{"formula": "H at the Σ7 (21-30)[0001] symmetric tilt grain boundary in hcp Ru", "case": "1.64 solute atoms per nm²", "xc": "RPBE", "remark": "the same calculation in r2SCAN missed its lab check", "min. E_seg, E(most stable segregation site) − E(most stable site in bulk Ru) [eV]": -0.27}